DFT results

| Formula | Symmetry | System | Method | Remark | Mean electron effective mass [electron masses] |
|---|---|---|---|---|---|
| hexagonal PbO | #186 | freestanding sheet, 1 layer | r2SCAN+rVV10 | - | 0.57 |
| tetragonal Ag2MgGeS4 | #82 | - | r2SCAN+rVV10 | - | 0.22 |
| tetragonal Cs2GeCl5Br | #107 | - | MS1 | - | 0.72 |
| orthorhombic PdCs2S2 | #71 | - | LDA | doubtful | 1.09 |
| CdZnSi2As4 | I-4 | - | vdW-DF3-opt2 | - | 0.05 |
| Fr5Br2I3 | C2/m | - | r2SCAN | - | 0.33 |
| rhombohedral ZrAg3NaSe3S | #160 | - | PBEsol | - | 0.26 |
| triclinic ordered RaI0.5Br3.5 | #1 | - | r2SCAN | doubtful | 1.78 |
| orthorhombic Sr3SeTe2 | #71 | - | PBEsol | doubtful | 0.36 |
| Cd3ZnTe4 | Cm | - | r2SCAN | - | 0.11 |
| Ca2MnRe3O16 | Cm | - | GAM | doubtful | 7.56 |
| tetragonal SiS2 | #137 | - | LDA | - | 0.40 |
| Sr8Bi3SbO2 | Amm2 | - | PBEsol+D3(BJ) | - | 0.10 |
| AlGa3Si2O10 | Cm | - | PBEsol | - | 0.37 |
| trigonal TeP2O6F2 | #147 | - | r2SCAN+D3(BJ) | - | 1.18 |
| rhombohedral ordered K0.5Na0.5HgBr3 | #148 | - | r2SCAN | - | 0.56 |
| triclinic ordered Cu2HgSiS2Te0.5Se1.5 | #1 | - | r2SCAN | doubtful: the gap is so narrow that the bands may be inverted | 0.11 |
| CsInBiH | P3m1 | - | MVS | - | 0.09 |
| tetragonal ordered Cd0.6Zn0.4Te | #119 | - | HISS | - | 0.12 |
| triclinic ordered Sn0.25Ge0.5Si0.25Se0.25S1.75 | #1 | - | LAK | doubtful | 1.31 |
| tetragonal ZrRb2Br5Cl | #107 | - | PBEsol | - | 1.35 |
| Tl2ZnSiTe4 | I-42m | - | PBEsol | doubtful: the gap is so narrow that the bands may be inverted | 0.36 |
| monoclinic Li3Na2SbO5 | #8 | - | PBEsol | - | 0.45 |
| orthorhombic Cu2TlKCl4 | #23 | - | r2SCAN | doubtful | 4.50 |